Simulation summary

[DFT-r2SCAN] intermetallic Pt4Sn [I4/m]: formation energy = -0.23 eV/atom
[DFT (LDA)] rubidium zinc arsenide (Rb4ZnAs2) [R-3m]: formation energy = -0.48 eV/atom
[DFT-r2SCAN] gallium tantalum oxide (GaTaO4) [C2/m]: formation energy = -2.68 eV/atom
[MS2] intermetallic Sc2PtAg [P4/mmm] (remark: doubtful: it includes the strain energy of another functional's geometry): formation energy = -0.77 eV/atom
[DFT (LDA)] TaNbAu [P4/nmm]: formation energy = -0.14 eV/atom
[r2SCAN+rVV10] intermetallic RuCu2Al [F-43m]: formation energy = -0.17 eV/atom
[MS-PBEl] yttrium oxide (Y2O) [P63mc]: formation energy = -1.80 eV/atom
[PET-OMat-S (machine-learned potential)] intermetallic YGdAl4 [F-43m]: formation energy = -0.54 eV/atom
[rSCAN] HfGeAs [P4/nmm]: formation energy = -0.73 eV/atom
[DFT-PBEsol] tungsten vanadium silicide (WVSi2) [P-6m2]: formation energy = -0.24 eV/atom
[DFT-r2SCAN] francium gold sulfide (FrAuS) [Cmcm]: formation energy = -0.86 eV/atom
[DFT-PBEsol] In2PSb [C2/m]: formation energy = -0.01 eV/atom
[DFT-r2SCAN] BaPtAl6 [P4/mmm]: formation energy = -0.54 eV/atom
[PET-OMAD-S (machine-learned potential)] HgCd3S2Se2 [Pmm2]: formation energy = -0.49 eV/atom
[DFT-HSE06] MgCu2GeTe2Se2 [Fmm2]: formation energy = -0.50 eV/atom
[SOGGA] Zn2SiO4 [P-3m1]: formation energy = -1.94 eV/atom [lab value: Zn2SiO4 (R-3): formation enthalpy -1636.7 kJ/mol (298 K)]
[DFT-r2SCAN] Ba2Cs2AsSb [P4mm]: formation energy = -0.97 eV/atom
[DFT-PBEsol] tantalum tungsten vanadium carbide (TaWV2C4) [P3m1]: formation energy = -0.18 eV/atom
[DFT-PBEsol] intermetallic WRh4Al3 [P4/mmm]: formation energy = -0.83 eV/atom
[DFT-HSE06] intermetallic ScZrIr2 [Fm-3m] (remark: doubtful: it includes the strain energy of another functional's geometry): formation energy = -1.06 eV/atom
[DFT-PBEsol] Pd3Zr3TiHf2Mg3 [Cmm2] (remark: doubtful: it relaxed to a cell whose proportions differ from the given one's by over 8%): formation energy = -0.38 eV/atom
[r2SCAN+SOC] ZrW3Ge2 [I4mm] (remark: doubtful: it includes the strain energy of another functional's geometry): formation energy = -0.03 eV/atom
[DFT (LDA)] beryllium mercury zinc telluride (BeHgZn2Te4) [P-4m2] (remark: doubtful: it includes the strain energy of another functional's geometry): formation energy = -0.26 eV/atom
[DFT-r2SCAN] Rh3Pd3Zn3In2Ga [Cmm2]: formation energy = -0.55 eV/atom